## TaC(100) [Fm-3m] deposited on LaCuO2(01-12) [R-3m]
r2SCAN+rVV10 results
remark: this method failed a lab check: work of separation
work of separation: 1.30 J/m²

## P-3m1 Rb2PtC2(10-10) on P63mc ZnO(11-20)
r2SCAN+rVV10 with HSE06 band edges results
valence offset (film less substrate): 2.03 eV
conduction offset (film less substrate): 1.00 eV

## AlGaAs2(112) [P-4m2] [zincblende (110)]/CuInSe2(110) [I-42d], coincidence cell 2
r2SCAN+rVV10 results
remark: not checked against measurements
valence offset (film less substrate): -0.38 eV
conduction offset (film less substrate): 0.98 eV

## Ga2AsSb(001) covered by PtGe
r2SCAN with HSE06 band edges results
remark: this method failed a lab check: a barrier's change between two contacts on one III–V crystal; this method failed a lab check: a barrier's change between two nitrides or other such compounds on Si or Ge
electron barrier: 0.17 eV
hole barrier: 0.24 eV

## P63/mmc C(0001) on Pnma BaSi2O5(100)
r2SCAN+rVV10 results
shortest distance across: 3.25 Å
interface dipole: 0.04 eV

## amorphous HfSiO4 covered by AlMn
DFT-r2SCAN results
remark: a learned potential made the glass; this method failed a lab check: effective work function on HfO₂
effective work function: 3.819 eV

## GaAs/In0.4375Ga0.5625As0.25P0.75 on GaAs(110)
HSE06 + SOC results
electron barrier from the first layer into the second: 0.072 eV
hole barrier from the first layer into the second: 0.284 eV
theoretical first layer's gap: 1.304 eV
theoretical second layer's gap: 1.661 eV

## NbN(10-10) [P-6m2] deposited on Nb6C5(021) [C2/m]
r2SCAN+rVV10 results
work of separation: 2.40 J/m²
shortest distance across: 2.00 Å
contact potential: 2.03 eV

## In2AsP(001) covered by VP4
r2SCAN with HSE06 band edges results
remark: this method failed its lab check
electron barrier: 0.04 eV
hole barrier: 0.71 eV

## amorphous Al0.8Zr0.2O1.6 deposited on GaN
dielectric-dependent PBE0 results
remark: a learned potential made the glass
theoretical insulator gap: 6.919 eV

## AgNbO3/BaTiO3 heterojunction grown on GdScO3(001)
a dielectric-dependent hybrid + SOC results
remark: this method failed a lab check: barrier for electrons
electron barrier from the first layer into the second: 0.370 eV

## amorphous Al2O3 covered by Cr
DFT-r2SCAN results
remark: a learned potential made the glass; this method failed a lab check: effective work function on HfO₂
effective work function: 4.186 eV